Computed values

We ran rev-vdW-DF2//r2SCAN+rVV10 on CF4 adsorbed on silicon (100)-(2×1) with one NH2 and one H on every dimer, the NH2 groups lined up on the same side of the row (molecular adsorption, coverage 0.85 nm⁻²) (remark: not checked against measurements) and found that its ΔE_ads (negative means binding) is -0.13 eV.
We ran r2SCAN+rVV10 on Ir(acac)3 adsorbed on α-Al2O3(0001), hydroxylated to 15.3 bridging OH per nm² (molecular adsorption, coverage 0.73 nm⁻²) (remark: not checked against measurements) and found that its ΔE_ads (negative means binding) is -0.89 eV.